1. 2H-TaSe2, neutral vacancy on the Ta sublattice (VTa), supercell of 24 atoms: r2SCAN+D3(BJ) average outward displacement of the defect's nearest neighbors 0.034 Å, maximum change in position of a host atom 0.102 Å
2. Li4Cd2SiGeO8 [C2]: MACE-MPA-0+D3(BJ) (machine-learned potential) polycrystalline shear modulus in the Voigt-Reuss-Hill approximation 31.62 GPa, polycrystalline Young's modulus (Hill) 83.77 GPa, highest Gamma-point phonon wavenumber of the calculated cell 860.0 cm⁻¹, mixing enthalpy with respect to C2221 Li2CdGeO4 and C2221 Li2CdSiO4 -0.042 meV per atom
3. SrMg3 [P63/mmc]: PET-OMat-S (machine-learned potential) formation energy from the elements -0.01 eV/atom
4. WTi9Ge6 [Amm2, #38], neutral vacancy on the Ge sublattice (VGe) (site 4 of 4), relative to the pure elements, supercell of 32 atoms: PBEsol (remark: doubtful: it includes the strain energy of another functional's geometry) defect formation energy 3.88 eV
5. NaCl-type RbBr, (110)-oriented surface, 7.4 Å thick: r2SCAN theoretical min. direct gap 4.273 eV [lab value: bulk RbBr (rocksalt, Fm-3m): band gap 7.4 eV]
6. MoV2O8, sheet: r2SCAN theoretical width of the largest electronic gap close to E_F 1.522 eV, theoretical occupied-unoccupied gap 1.522 eV
7. MnP2SnSe6, sheet: LDA net magnetic moment μ 0.50 μB per atom
8. wurtzite GaN, (10-10)-oriented surface, 11.0 Å thick: PBEsol+D3 surface energy per unit area 2.09 J m⁻²
9. CuPt-ordered InGaP2 [R3m], (11-20) surface, 7.9 Å film: PBEsol mean nearest-neighbour (NN) spacing 2.316 Å, slab thickness between the outermost nuclei 6.694 Å, minimum nearest-neighbour distance 2.184 Å
10. RuFe [Fd-3m, #227], (001)-oriented surface, 7.3 Å thick: r2SCAN+rVV10 (remark: not the ground state) net magnetic moment μ 1.42 μB per atom
11. NbTaLiNaO6 [R3, #146]: SevenNet-l3i5 (machine-learned potential) elastic constant C44 35.86 GPa, highest Gamma-point phonon wavenumber of the calculated cell 886.0 cm⁻¹, mixing enthalpy with respect to R3 Li2TaNbO6 and R3 Na2TaNbO6 14.10 meV per atom, ν (Hill average) 0.274, polycrystalline P-wave velocity 5.206 km/s, transverse wave speed c_T in a polycrystalline solid 2.904 km/s
12. hcp Cu [P63/mmc], (0001) surface, 8.4 Å film: r2SCAN E_vac − E_F 4.80 eV [lab value: Cu (Fm-3m): work function 4.65 eV (clean metal electrode)]
13. TiZrSr2O6 [I4/m, #87], (100)-oriented surface, 8.4 Å thick: PBE IP 6.13 eV
14. MoP [P-6m2], (11-20) surface, 9.7 Å film: LDA near-Fermi-level density of states (DOS, window half-width ≈ 0.2 eV) 0.917 states/eV per atom
15. VTaO5 [P21/m, #11], (010)-oriented surface, 9.3 Å thick: r2SCAN mean nearest-neighbour (NN) spacing 1.787 Å, slab thickness between the outermost nuclei 8.530 Å, minimum nearest-neighbour distance 1.597 Å
16. SnZrS2Se2 [P2/m, #10], substitutional P on the Se site (PSe), dopant: P, 12.5%: PBE+D3(BJ) a-axis length 5.748 Å, b 3.701 Å, cell length c 6.649 Å, mean dopant-site bond length (CN = 3) 2.611 Å, lattice volume change on a per-atom basis -1.472 %
17. Co7Fe [P4/mmm, #123]: LDA near-Fermi-level density of states (DOS, window half-width ≈ 0.4 eV) 1.402 states/eV per atom, spin polarisation near the Fermi level -21.06 %, maximum atom-resolved spin moment 2.191 μB
18. Na2SbPN4 [I-4]: GW (G0W0 from PBE) theoretical VBM–CBM gap 3.76 eV
19. WNbS3Se [P3m1, #156], neutral vacancy on the S sublattice (VS) (site 3 of 3), +2% biaxial strain in the (0001) plane, 24-atom supercell: PBE+D3(BJ) (remark: doubtful) near-Fermi-level density of states (DOS, window half-width ≈ 0.4 eV) 0.461 states/eV per atom
20. Ge5SiN8 [Pm], In substituting for Ge (site 1 of 5), 1 in 10: MACE-MPA-0+D3(BJ) (machine-learned potential) substitution energy 2.32 eV
21. In2ZnS4, sheet: PBE a-axis length 3.915 Å, separation of the outermost nuclei along the surface normal 9.685 Å
22. AlGaInSb3 [Imm2, #44], (100)-oriented surface, 4.4 Å thick: PBEsol IP 4.85 eV
23. zinc blende AlAs, (110)-oriented surface, 6.0 Å thick: PBEsol surface energy per unit area 0.86 J m⁻²
24. δ-WN [P-6m2, #187], (11-20)-oriented surface, 7.2 Å thick: PW91 near-Fermi-level density of states (DOS, window half-width ≈ 0.2 eV) 0.642 states/eV per atom